Crystal, Case, Theory, Remark, Result
"hydrolysis of B-N in B(NH₂)₂-NHB(NH₂)₂ (boron nitride cluster model) by H2O, H₃PO₄-assisted, in aqueous solution", "3 additional explicit water molecules, 1 M etchant, associative mechanism", PBE0-D3(BJ)/SMD//B3LYP-D4, this method missed its lab check, "relative Gibbs energy of intermediate 3 (adduct, 25 °C, separated reactants = 0) -65.3 kJ/mol; ΔG_TS4 relative to the sum of the isolated reactants (transfer of 3 H, T = 25 °C) -1.2 kJ/mol; ΔG_IM4 relative to the sum of the isolated reactants (adduct, T = 25 °C) -48.8 kJ/mol; Gibbs energy change from the separated reactants to the fifth transition state (B–N bond rupture) at 25 °C -5.4 kJ/mol; Gibbs free energy change from the separated reactants to the product complex at 25 °C -87.6 kJ/mol"
aqueous etch step in which HF and H₃O⁺ together break the Si-O bond of the Zr-silicate cluster SiF₃-OZr(OH)₃, "with 3 extra water molecules treated explicitly, 1 mol L⁻¹ preassembled etchant, via an associative pathway", r²SCAN-D4/SMD//B3LYP-D4, "this method missed its lab check; includes the metal's uptake of water; the metal may hold too few waters; forms with a further bridge, which can be much lower, were left out", "relative Gibbs energy of intermediate 3 (adduct, 25 °C, separated reactants = 0) -64.4 kJ/mol; Gibbs free energy of TS4 (Si–O cleavage and H transfer) relative to the separated reactants at 25 °C -34.9 kJ/mol; Gibbs free energy change from the separated reactants to the product complex at 25 °C -58.9 kJ/mol"
neutral Si–O bond hydrolysis in SiF₃–OSi(OH)₃ (SiO₂ cluster model) in water, "in neat water with 2 additional explicit waters, associative route", DLPNO-CCSD(T)/CBS//B3LYP-D4 plus ωB97M-V/SMD solvation, this method missed its lab check, "relative Gibbs energy of intermediate 3 (adduct, 25 °C, separated reactants = 0) 37.1 kJ/mol; G_rel of the 4th TS (Si–O bond-breaking step, 25 °C, separated reactants as reference) 44.4 kJ/mol; Gibbs free energy change from the separated reactants to the product complex at 25 °C 24.1 kJ/mol"
aqueous Si-O bond cleavage of SiF₃-OAl(OH)₃⁻ (Al silicate cluster model) by HF₂⁻, "3 additional explicit water molecules, 1 M etchant, associative mechanism", ωB97M-V/C-PCM//B3LYP-D4, "this method missed its lab check; continuum solvation is poor at so high a charge; includes the metal's uptake of water; the metal may hold too few waters; forms with a further bridge, which can be much lower, were left out", "relative Gibbs energy of intermediate 3 (adduct, 25 °C, separated reactants = 0) 4.2 kJ/mol; G_rel of the 4th TS (Si–O bond-breaking step, 25 °C, separated reactants as reference) 31.3 kJ/mol; Gibbs free energy change from the separated reactants to the product complex at 25 °C -17.4 kJ/mol"
the aqueous cleavage of the Si-N bond of SiF3-N(SiH3)2 (a cluster model of silicon nitride) by HF2⁻, "4 further explicit waters, etchant at 1 mol/L, associative path", LC-ωPBE-D3(BJ)/SMD//B3LYP-D4, this method missed its lab check, "relative Gibbs energy of intermediate 3 (adduct, 25 °C, separated reactants = 0) -57.9 kJ/mol; G_rel of the 4th TS (Si–N bond-breaking step, 25 °C, separated reactants as reference) -50.9 kJ/mol; Gibbs free energy change from the separated reactants to the product complex at 25 °C -69.8 kJ/mol"
Si–Si bond cleavage in the silicon cluster model SiHF₂-SiH₃ by HF₂⁻ in the presence of NH₄⁺ in aqueous solution, "with 3 extra water molecules treated explicitly, 1 mol L⁻¹ preassembled etchant, via an associative pathway", DLPNO-CCSD(T)/CBS//B3LYP-D4 plus ωB97M-V/SMD solvation, this method missed its lab check, "G(Int3) − G(separated reactants) at 25 °C (Int3: bond cleaved, new group on the centre) 43.6 kJ/mol; Gibbs free energy change from the separated reactants to the product complex at 25 °C -142.9 kJ/mol"
"cleavage of Si-O in Si(C₆H₅)(OH)₂-OSiH₃ by the HF/H₃O⁺ pair in water, Si(C₆H₅)(OH)₂-OSiH₃ being a cluster model of either a low-k film or a silane monolayer", "with 3 extra water molecules treated explicitly, 1 mol L⁻¹ preassembled etchant, via an associative pathway", r²SCAN-D4/SMD//B3LYP-D4, this method missed its lab check, "relative Gibbs energy of intermediate 3 (adduct, 25 °C, separated reactants = 0) 38.9 kJ/mol; Gibbs free energy change from the separated reactants to the product complex at 25 °C 2.5 kJ/mol"
Si–N bond-breaking reaction between HF and Si(NH₂)₂(OH)-NHSiH₃ (silicon nitride in the cluster approximation) under aqueous conditions, "6 additional explicit water molecules, 1 M etchant, associative mechanism", ωB97M-V/C-PCM//B3LYP-D4, this method missed its lab check, "relative Gibbs energy of intermediate 3 (adduct, 25 °C, separated reactants = 0) -36.6 kJ/mol; relative Gibbs energy of TS4 (Si-F bond forming, 25 °C, separated reactants = 0) 1.0 kJ/mol; ΔG_IM4 relative to the sum of the isolated reactants (adduct, T = 25 °C) -49.1 kJ/mol; Gibbs free energy of TS5 (H transfer) relative to the separated reactants at 25 °C -13.5 kJ/mol; Gibbs free energy at 25 °C of adduct intermediate Int5 referenced to the infinitely separated reactants -24.6 kJ/mol; G_rel of intermediate 6 (adduct, 25 °C, zero at isolated reactants) -10.9 kJ/mol"
combined attack of H₃PO₄(aq) and H₃O⁺(aq) that cleaves the Si–N bond in silicon nitride modeled as the cluster Si(NH₂)₃-NHSiH₃, "with 3 extra water molecules treated explicitly, 1 mol L⁻¹ preassembled etchant, via an associative pathway", ωB97M-V/C-PCM//B3LYP-D4, this method missed its lab check, "relative Gibbs energy of intermediate 3 (adduct, 25 °C, separated reactants = 0) -106.8 kJ/mol; ΔG_TS4 relative to the sum of the isolated reactants (transfer of 2 H, T = 25 °C) -108.5 kJ/mol; Gibbs free energy of TS5 (H transfer) relative to the separated reactants at 25 °C -115.3 kJ/mol; TS6 Gibbs energy vs. free reactants (Si-N bond rupture, 25 °C) -95.0 kJ/mol"
the aqueous oxidation of the Ge-Si bond of Ge(OH)3-SiH3 (a cluster model of SiGe) by H2O2 with F⁻, "3 further explicit waters, etchant at 1 mol/L, its parts already together, multistep oxidation", PBE0-D3(BJ)/SMD//B3LYP-D4, this method missed its lab check, "relative Gibbs energy of intermediate 3 (separated reactants = 0), bond broken and nothing in its place, 25 °C -27.1 kJ/mol; G_rel of the 4th TS (Si–F bond-breaking step, 25 °C, separated reactants as reference) 31.4 kJ/mol; Gibbs energy of the fourth intermediate relative to the separated reactants (with the bond broken and nothing in its place, 25 °C) -2.8 kJ/mol; Gibbs energy of the fifth transition state relative to the separated reactants (Ge-O forms, O-O breaks and H transfer, 25 °C) 45.6 kJ/mol; Gibbs free energy change from the separated reactants to the product complex at 25 °C -426.9 kJ/mol"
the aqueous cleavage of the Zr-O bond of Zr(OH)3-OZr(OH)3 (a cluster model of ZrO2) by HF, "4 further explicit waters, etchant at 1 mol/L, a path on which the metal first binds the new group", ωB97M-V/C-PCM//B3LYP-D4, "this method missed its lab check; includes the metal's uptake of water; the metal may hold too few waters; forms with a further bridge, which can be much lower, were left out", "Gibbs free energy at 25 °C of the 3rd intermediate (bond uncleaved, newly coordinated non-aqua ligand on the metal) minus that of the isolated reactants -120.1 kJ/mol; G_rel of the 4th TS (Zr–O bond-breaking step, 25 °C, separated reactants as reference) -120.9 kJ/mol; Gibbs free energy change from the separated reactants to the product complex at 25 °C -161.7 kJ/mol"
the aqueous cleavage of the Si-N bond of SiF3-NHSi(CH3)3 (a cluster model of SiCN) by water (helped by H3PO4), "3 further explicit waters, etchant at 1 mol/L, associative path", PBE0-D3(BJ)/SMD//B3LYP-D4, this method missed its lab check, "relative Gibbs energy of intermediate 3 (adduct, 25 °C, separated reactants = 0) -34.6 kJ/mol; Gibbs energy of the fourth transition state relative to the separated reactants, Si-O breaks and 2 H transfers, 25 °C 22.1 kJ/mol; ΔG_IM4 relative to the sum of the isolated reactants (adduct, T = 25 °C) -5.5 kJ/mol; Gibbs energy change from the separated reactants to the fifth transition state (Si–N bond rupture) at 25 °C 13.9 kJ/mol; Gibbs free energy change from the separated reactants to the product complex at 25 °C -54.5 kJ/mol"